| compound | space group | case | theory | remark | result |
|---|---|---|---|---|---|
| Si(110), with one H on each top Si atom | - | etch step (*Si)(*SiH)2SiH + HF(g) → (*Si)(*SiH)SiHF + *SiH2 (HF breaking the Si-Si chain bond), 1.25 nm² cell | HSE06-D3(BJ)//r2SCAN+rVV10 | its k-points omit Γ, so the gap may be too wide | calculated initial thin-slab band gap including surface states 2.51 eV; highest occupied orbital energy of the initial slab on the absolute vacuum scale -5.54 eV; slab LUMO energy vs. vacuum before the reaction step -3.03 eV; calculated band gap of the thin slab at the transition state, including surface states 2.45 eV; calculated band gap of the thin slab with adsorbed products, including surface states 2.49 eV |
| C2H4 on CO-precovered Ir(111) (3.9 CO/nm²) | - | lateral cell area: 1.03 nm² | rev-vdW-DF2 | this method missed its lab check on clean surfaces | E_ads (negative if bound) -1.19 eV; adsorption energy relative to that on the clean surface (positive = destabilized) 0.20 eV |
| a shorted capacitor of polar (Pca21) Hf0.5Zr0.5O2 (001) between Mo(110) electrodes | - | 8 cation planes thick, ordered alloy, bcc Mo strained to fit the film, abrupt single-domain model, polarization counted from cubic fluorite, with La in place of all the outermost cations and 1/2 O removed for each outermost cation at its top interface, polarized away from the top interface | HSE06 band edges on the r2SCAN+rVV10 line-up | this method missed its lab check | Φn (P pointing away from the interface) 2.66 eV; electron barrier height for polarization directed toward the interface 1.87 eV; EF − EV at the interface that the polarisation points away from 3.10 eV; Schottky barrier for holes ΦBp (P toward the contact) 3.90 eV |
| pristine (100) surface of TiN | - | reaction [C6H13S]* + MoO2Cl2 → Cl* + [C6H13S]MoO2Cl at a full inhibitor layer of hexanethiol (bound by HexSH → C6H13S* + ½ H2; 5.6 per nm²), less one molecule per cell,, surface cell area 1.78 nm², p = 10 Pa | transition-state theory on optB88-vdW//r2SCAN+rVV10 | not checked against measurements; a lower path may exist; from a constrained structure, not a true saddle; its electronic state is in doubt; the top may be a constrained point on the way into the layer; with estimated vibrations | log10 of the net turnover frequency in s⁻¹ at 250 °C, neglecting competing reactions -11.7; log10 of the net turnover frequency in s⁻¹ at 400 °C, neglecting competing reactions -5.8; log10 of the net turnover frequency in s⁻¹ at 550 °C, neglecting competing reactions -2.0 |
| Al3Hf | I4/mmm | interstitial carbon atom (C(i)), Al3Ti-type structure | RPBE + defect scattering theory | not checked against measurements | average residual resistivity per at.% over crystal directions, dilute limit 5.26 μΩ cm per at.% |
| an isolated pair of neutral Mo and Cs atoms | - | lowest electronic state found, relative to the separate atoms | scalar-relativistic PBE0 | not checked against measurements | interatomic potential at 0.35 Å 8724.1 eV; interatomic potential at 0.4 Å 6010.3 eV; interatomic potential at 0.45 Å 4333.6 eV; interatomic potential at 0.5 Å 3222.5 eV; interatomic potential at 0.6 Å 1846.7 eV; interatomic potential at 0.7 Å 1072.3 eV |
| the gas-phase reaction (CH3)2NNH2 → N(CH3)2 + NH2 | - | - | CCSD(T)//PBE0-D3(BJ) | not checked against measurements | reaction enthalpy ΔrH at T = 298 K 256.3 kJ mol⁻¹ |
| Mo | Im-3m | unsupported (110) film with a thickness of 0.67 nm, made, number of atomic layers: 3, T: 300 K, transport axis: [1-1-1] | PBEsol + non-self-consistent spin-orbit coupling on rescaled r2SCAN geometries | not checked against measurements | ballistic conductance per unit width at E − EF = -0.2 eV 14.9 G₀/nm; ballistic conductance per unit width at E − EF = -0.1 eV 14.3 G₀/nm; ballistic conductance per unit width at E − EF = +0.1 eV 14.1 G₀/nm; ballistic conductance per unit width at E − EF = +0.2 eV 14.6 G₀/nm |
| BCl3 adsorbed on hydroxylated wurtzite ZnO(10-10), with 3.0 terminal OH, 3.0 bridging OH and 3.0 H2O per nm² | - | coverage 0.75 per nm², intact | ωB97M-V//r2SCAN+rVV10 | not checked against measurements; at best metastable, as a reacted form is lower in r2SCAN+rVV10; a bond of the surface opens | adsorption energy E_ads (negative = exothermic) -1.96 eV |
| amorphous gallium-zinc oxide (1:5 Ga:Zn) | - | O atom (neighbours Ga at 1.87 Å (which has 4 O), Zn at 1.93 Å (3 O), Zn at 2.00 Å (3 O), Zn at 2.11 Å (4 O); 2.87 Å from the defect) at an O vacancy (charge +1; the missing O was bonded to 4 Zn; nearest metals Zn at 1.8 Å, Zn at 2.1 Å, Zn at 2.3 Å, Zn at 2.5 Å and Zn at 3.4 Å) | HSE06 on r2SCAN geometries | a learned potential made the glass; this form is never the stable one in HSE06 | site-projected s spin magnetisation (PAW sphere) 0.009 electrons; p-projected spin density integrated over the atomic PAW sphere 0.051 electrons |
| cubic Y2O3 | - | selenium replacing oxygen (Se(O)) | hybrid DFT (HSE06) | this charge state isn't settled | nearest-neighbour distance dNN of Se (neighbour: O), charge +6 1.69 angstrom; displacement of Se from the lattice site in charge state +6 2.40 angstrom; nearest-neighbour distance dNN of Se (neighbour: O), charge +4 1.77 angstrom; displacement of Se from the lattice site in charge state +4 2.05 angstrom; nearest-neighbour distance dNN of Se (neighbour: O), charge +2 1.84 angstrom; displacement of Se from the lattice site in charge state +2 1.34 angstrom |
| Cr3Si-type Mo3Si | - | - | r2SCAN+SOC | not checked against measurements | G/A (ballistic) across (001) 0.799 ×10¹⁵ S/m²; G/A (ballistic) across (110) 0.758 ×10¹⁵ S/m²; G/A (ballistic) across (111) 0.756 ×10¹⁵ S/m²; ⟨G/A⟩ in the ballistic limit, averaged over all plane normals 0.772 ×10¹⁵ S/m² |
| wz-Zn0.67Mg0.33O with Ce and compensating vacancies on 2.08% and 2.08% of the cation lattice sites, respectively | - | cell and ions relaxed to zero stress, one Zn30Mg16CeO48 SQS cell, single ferroelectric domain | r2SCAN+rVV10 | this method missed its lab check | piezoelectric charge constant d33 15.5 pm/V; piezoelectric charge constant d31 -6.8 pm/V; piezoelectric charge constant d15 -9.3 pm/V; effective thin-film piezoelectric constant d33,f, clamped in plane, along c 8.44 pm/V |
| reaction Ni(tmeda)Cl2(g) + 5/2 AlH(CH3)2(g) → NiAl(s) + 5/6 Al(CH3)3(g) + 2/3 AlCl3(g) + tmeda(g) + 5/2 CH4(g) | - | tmeda: tetramethylethylenediamine | ωB97M-V with measured sublimation enthalpies and rev-vdW-DF2's formation energy of the solid | this method missed its lab check | enthalpy of reaction at 298 K -4.65 eV |
| metathesis reaction TiBr4 + SiCl4 → TiBr3Cl + SiBrCl3 in the gas phase | - | - | PBE0-D3(BJ)//ωB97X-D3(BJ) | not checked against measurements | ΔH‡ (298 K, singlet path, vs. separated reactants) 113.6 kJ mol⁻¹ |
| α-cristobalite SiO2(101) with 4.9 single silanols per nm² | - | surface O atom (bonded to Si, and to Si of the adsorbate; 0.1 Å above the adsorbate-free surface's top heavy atom) beside the adsorbed product of the step O-SiH(NMe2)2* + H → O-Si(NMe2)2* + H2 (earlier: SiH(NMe2)3 binds at O-H and loses NMe2 as HNMe2), coverage 0.61 per nm² | r2SCAN+rVV10 | the product may have lower forms | O-Si bond distance 1.61 angstrom; O–Si bond length to the adsorbate 1.63 angstrom |